{"compound": "NbCl5 adsorbed on the bare (111) facet of Ir", "system": "molecular adsorption, coverage 0.98 nm⁻²", "method": "rev-vdW-DF2", "shortest bond length between an Nb atom of the adsorbate and an Ir atom of the surface [angstrom]": 2.50}
{"compound": "a-In–Ga–Zn–O with cation ratio In:Ga:Zn = 2:1:1", "system": "Ga atom (bonded to 4 O; 3.71 Å from the defect) at an O vacancy holding one H (charge +1; as H on metal; the missing O was bonded to 1 In, 1 Ga and 1 Zn; nearest metals Ga at 1.8 Å, In at 2.3 Å, Zn at 2.6 Å, Ga at 3.3 Å and Zn at 3.5 Å)", "method": "HSE06 on r2SCAN geometries", "remark": "such values missed their lab check; a learned potential made the glass; the sign means little, as η is near 1", "⁷¹Ga C_Q [MHz]": 13.2}
{"compound": "gaseous bis(tert-butylamino)silane (SiH2(NHtBu)2)", "system": "C atom (bonded to N and 3 C; one of 2 alike), isolated gas-phase molecule", "method": "PBEsol ΔSCF on r2SCAN+rVV10 geometries", "C 1s photoelectron peak position on a vacuum-referenced binding-energy scale calibrated with one experimental line [eV]": 291.49, "C 1s core-level shift with respect to C bound to 4 H atoms in gaseous CH4 [eV]": 0.65}
{"compound": "gaseous Ni(iPr-amd)", "system": "name: (N,N'-diisopropylacetamidinato)nickel", "method": "ωB97M-V without VV10//ωB97X-D3(BJ)", "remark": "not checked against measurements", "mean static electronic polarisability [Å3]": 21.9}
{"compound": "free pair of neutral germanium and selenium atoms", "system": "lowest electronic state found, head-on collision, vs. center-of-mass energy", "method": "scalar-relativistic CCSD(T)", "remark": "not checked against measurements", "internuclear separation at closest approach for E = 1 eV [angstrom]": 1.644, "internuclear separation at closest approach for E = 3 eV [angstrom]": 1.593, "internuclear separation at closest approach for E = 10 eV [angstrom]": 1.470, "internuclear separation at closest approach for E = 30 eV [angstrom]": 1.284, "internuclear separation at closest approach for E = 100 eV [angstrom]": 1.029, "internuclear separation at closest approach for E = 300 eV [angstrom]": 0.808}
{"compound": "conversion of [Pb(H2O)6]²⁺ to dissolved [Pb(C6H4O2)(H2O)2] in water with uptake of one C6H4O2²⁻ and loss of 4 H2O", "system": "ligand, in any protonation state: catecholate", "method": "r2SCAN-D4/SMD//B3LYP-D4 with 12 explicit outer waters", "remark": "the same calculation in ωB97M-V/SMD missed its lab check; the method's mean absolute error on like measurements is 1.9 log units", "log K for binding at 25 °C": 14.6}
{"compound": "clean Si(001)-(2×1) with a single subsurface Ga dopant atom just under the site", "system": "reaction AsH3(g) → AsH2* + H* (dissociative adsorption) at the two atoms of one dimer (bare Si and bare Si), surface cell area 2.36 nm²", "method": "HSE06-D3(BJ)//r2SCAN+rVV10", "remark": "not checked against measurements; the adsorbed state is at another site", "precursor-state adsorption energy before reaction (negative = bound) [eV]": -1.20}
{"compound": "gaseous AuF2⁺", "system": "triplet, cation of: gold difluoride", "method": "ωB97X-D3(BJ)", "distance from central Au to ligand F [angstrom]": 1.838, "angle subtended at Au by two F atoms [deg]": 180}
{"compound": "gaseous Li(OAc)", "system": "name: (acetato)lithium", "method": "CCSD(T)//ωB97X-D3(BJ)", "remark": "not checked against measurements; more diffuse functions might bind the anion more", "adiabatic electron affinity [eV]": 0.17, "first VDE of the corresponding monoanion [eV]": 0.19}
{"compound": "gas-phase reaction Si(OCH3)3(CH2CH2CH3) + Si(OH)2(OSiH3)2 → Si(OCH3)2(CH2CH2CH3)(OSi(OH)(OSiH3)2) + CH3OH", "system": "second reactant: a molecular model of a geminal silanol; surface modeled: silica", "method": "r2SCAN-D4//ωB97X-D3(BJ)", "remark": "not checked against measurements", "ΔH of reaction at 298 K [kJ mol⁻¹]": -33.4}
{"compound": "low-density amorphous InGaZnO4 (5.24 g/cm³)", "system": "O atom (neighbours Ga at 1.86 Å (which has 4 O), Zn at 1.99 Å (5 O), Zn at 2.06 Å (5 O), In at 2.34 Å (6 O)), pristine, quenched model 5", "method": "HSE06 ΔSCF on r2SCAN geometries", "remark": "not checked against measurements; a learned potential made the glass", "O 1s XPS binding energy shift vs. the mean over O atoms in the defect-free film [eV]": 0.07}
{"compound": "free pair of neutral sodium and vanadium atoms", "system": "lowest electronic state found, relative to the separated-atom limit", "method": "scalar-relativistic r2SCAN", "remark": "not checked against measurements", "potential energy of interaction with the atoms 0.45 Å apart [eV]": 765.4, "potential energy of interaction with the atoms 0.5 Å apart [eV]": 553.5, "potential energy of interaction with the atoms 0.6 Å apart [eV]": 310.5}
{"compound": "an isolated pair of neutral H and Hf atoms", "system": "lowest electronic state found, head-on collision, by centre-of-mass energy", "method": "scalar-relativistic r2SCAN", "remark": "not checked against measurements; lacks spin-orbit coupling, which matters here", "internuclear separation at closest approach for E = 1 eV [angstrom]": 1.242, "internuclear separation at closest approach for E = 3 eV [angstrom]": 1.154, "internuclear separation at closest approach for E = 10 eV [angstrom]": 0.976, "internuclear separation at closest approach for E = 30 eV [angstrom]": 0.764, "internuclear separation at closest approach for E = 100 eV [angstrom]": 0.540}
{"compound": "BEt3 adsorbed on bare Cu(111)", "system": "molecular adsorption, coverage 1.14 nm⁻²", "method": "r2SCAN+rVV10", "distortion energy of the surface on adsorption [eV]": 0.00, "energy cost of distorting the adsorbate from its free geometry to its adsorbed geometry [eV]": 0.01, "interaction energy (E_int) of the distorted fragments, adsorbate and surface [eV]": -0.85, "E_ads,nl (nonlocal dispersion part of the adsorption energy) [eV]": -0.59}
{"compound": "zinc-blende BP", "space_group": "F-43m", "system": "interstitial Cu, charge +1, no free-carrier scattering, 1e20 defects/cm³", "method": "r2SCAN + T-matrix and Boltzmann transport", "remark": "this method missed its lab check on dopants that give free carriers", "κL (300 K, massless defect, IFC perturbation only) [W/(m·K)]": 295}
{"compound": "adsorbate-free Mo(110)", "system": "reaction N2H4 → NHNH2* + H* (dissociative adsorption), surface cell area 1.12 nm²", "method": "rev-vdW-DF2//r2SCAN+rVV10", "remark": "r2SCAN+rVV10 missed its lab check on barriers", "Ea (relative to the adsorbed state) [eV]": 0.58, "ETS relative to separated reactants [eV]": -1.16, "Ea,rev [eV]": 1.83}